Computed values

When zirconium dioxide (ZrO2) [P4_2/nmc, #137] is calculated with HSE06, the calculated smallest direct band-gap energy Eg,dir is 5.83 eV, the mass density is 6.11 g cm⁻³ and the energy relative to competing phases is 33 meV atom⁻¹. In experiments on ZrO2 (P42/nmc), the density is 5.86 g/cm³ (tetragonal). In experiments on ZrO2 (tetragonal, P42/nmc), the smallest direct gap is 5.87 eV (film, nanostructure, 5 nm layers in Al2O3 nanolaminate, Al2O3 absorption subtracted, optical transmission and reflection).